{"formula": "NbV5C3", "sg": "#12", "xc": "DFT-r2SCAN", "volume [Å^3/atom]": 12}
{"formula": "Zr4MoC5", "sg": "R-3m", "xc": "DFT-r2SCAN", "ρ_calc [g/cm3]": 6.96, "energy above the convex hull of competing phases [meV atom⁻¹]": 53, "atomisation energy per atom [eV atom⁻¹]": 7.43, "N(EF) [per eV per atom]": 0.24}
{"formula": "Nb5Te4", "sg": "#87", "xc": "PBEsol+DMFT at 600 K with a fixed double counting, paramagnetic", "DMFT bandgap Eg in the PM phase [eV]": 0.0, "m*/m_band (DMFT)": 1.13, "Sommerfeld parameter γ per f.u. in dynamical mean-field theory (DMFT) [mJ/(mol K²)]": 15.0, "maximum instantaneous local moment along a single axis (DMFT) [μ_B]": 1.75, "maximum persistent local magnetic moment along one axis in the paramagnetic state (DMFT) [μ_B]": 0.15}
{"formula": "TiCu3Au2", "sg": "P63/mmc", "xc": "DFT-r2SCAN", "calculated band-gap energy [eV]": 0.0}
{"formula": "VPdAu", "sg": "#59", "case": "double counting: fixed, bands: r2scan, kelvin: 600", "xc": "r2SCAN+DMFT at 600 K with a fixed double counting", "magnetic-ion share of the DMFT DOS at the gap edge where that share is smaller (0 if gapless or if a wide band sets the gap) [%]": 0.00}
{"formula": "Ge2S4F", "sg": "#20", "xc": "r2SCAN+rVV10", "net magnetization [Bohr magnetons per atom]": 0.0}
{"formula": "TcAs4", "sg": "P-1", "case": "(1-11) surface", "xc": "DFT-r2SCAN", "surface energy γ [J/m²]": 1.0}
{"formula": "(01-12) Li2Hf2IrPtAlSn surface", "sg": "#160", "xc": "DFT-r2SCAN", "remark": "may be polar", "surface energy γ [J/m²]": 1.7}